We ran PBEsol on a two-dimensional (2D) nanosheet of Ga3In3SeS2Te3 and found that its avg. NN distance rNN is 2.571 Å, its vertical height h between the lowest and highest atoms is 5.237 Å, its a is 6.842 Å, its mean interatomic distance between selenium and its 3 nearest neighbouring atoms is 2.567 Å and its mean interatomic distance between sulfur and its 3 nearest neighbouring atoms is 2.437 Å.
When the (10-10) surface of wurtzite GaSb (P63mc) (7.6 Å film) is calculated with PBE, the avg. NN distance rNN is 2.652 Å, the height difference between the highest and lowest nuclei in the film is 5.679 Å and the minimum distance between any two atoms is 2.618 Å.
We ran PBE on the (001) surface of anatase HfO2 (I41/amd) (7.9 Å film) and found that its avg. NN distance rNN is 2.079 Å, its height difference between the highest and lowest nuclei in the film is 6.301 Å and its minimum distance between any two atoms is 2.072 Å.
We ran PBEsol on the (110) surface of B2 PdCu (Pm-3m) (6.3 Å film) and found that its avg. NN distance rNN is 2.546 Å, its height difference between the highest and lowest nuclei in the film is 4.153 Å and its minimum distance between any two atoms is 2.541 Å.